At the Boltzmann equation in PET-MAD, on a structure that the potential relaxed and DFT didn't level, Al3SbTe3 in Pm, monoclinic (temperature: 300) shows a κ_C/(κ_P + κ_C) at 300 K (phonon BTE, ML potential) of 0.00 %, a Γ_4ph/Γ_total of heat-carrying modes (300 K, BTE, ML potential) of 13.0 %, a phonon MFP at 50% of cumulative κ_L at 300 K from the Boltzmann transport equation with an MLIP of 42.7 nm, a MLIP lattice thermal conductivity in the a direction at 300 K from the phonon BTE of 4.50 W/(m K), a κ_L along b at 300 K (BTE, MLIP) of 9.72 W/(m K) and a lattice thermal conductivity along the c axis at 300 K (BTE, MLIP) of 5.44 W/(m K).
At the DFT-r2SCAN level, GaYZn (20-23) in P6_3mc, hexagonal shows a surface energy per unit area of 1.45 J/m^2.
At the Boltzmann equation in r²SCAN level, Ba3O9Tb4 in P2_1, monoclinic (temperature: 300) shows a direction-averaged lattice contribution to the thermal conductivity at 300 K from Boltzmann transport theory at the r2SCAN level of 1.20 W/(m K), a 300 K lattice thermal conductivity (LTC) in the lowest-κ direction from r2SCAN Boltzmann transport calculations of 1.10 W/(m K), a highest-to-lowest directional ratio of lattice thermal conductivity κ_l at 300 K obtained by solving the BTE with r2SCAN force constants of 1.16, a mean relative phonon linewidth at 300 K (r2SCAN) of 7.1 % and an off-diagonal share of κ_lat at 300 K with the r2SCAN meta-GGA of 49 %.
At the DFT-r2SCAN level, GeSn3 (102) in P-4m2, tetragonal shows a surface energy per unit area of 0.73 J/m^2.
According to DFT-r2SCAN, AsMnO6Y in P312, trigonal has an E_hull (compound itself excluded from the hull) of 29 meV/atom.
At the Boltzmann equation in r²SCAN+U, with Mg's mass set to 68 level, Cu2MgO4 in P2/m (temperature: 300, mass of: Mg, mass: 68.0) shows an average lattice thermal conductivity at 300 K (BTE, r2SCAN+U) with the atomic mass of one element changed of 18.64 W/(m K), a phonon thermal conductivity κ_ph in the best heat-conducting direction at 300 K with the mass of one atomic species altered (Boltzmann transport, r2SCAN with a Hubbard U correction) of 41.12 W/(m K), a κ_lat along the lowest-conductivity axis (T = 300 K, BTE, r²SCAN+U, mass of one atomic species changed) of 7.24 W/(m K), a ratio of highest to lowest directional lattice thermal conductivity at 300 K from the Boltzmann transport equation with r2SCAN+U and a modified atomic mass for one element of 5.68, an average isotopically pure lattice thermal conductivity at 300 K (BTE, r2SCAN+U, atomic mass of one element modified) of 19.16 W/(m K) and a mean fractional linewidth ⟨Γ/ω⟩ at T = 300 K from the phonon BTE (r2SCAN+U, one element assigned a different mass) of 1.57 %.
At the DFT-r2SCAN level, C3Nb2OZr2 in R-3m, rhombohedral shows a theoretical density of 7.32 g/cm3, an E_hull (compound itself excluded from the hull) of 104 meV/atom, a cohesive energy of 7.52 eV per atom and a DOS(E_F) of 0.27 per eV per atom.
At the r²SCANh level, Ga2Se5 in C2, monoclinic shows an ε_∞ of 6.31, a frequency of the softest optical mode at the Brillouin-zone center of 56 cm-1 and a max. Gamma-point phonon frequency (incl. LO/TO splitting) of 310 cm-1.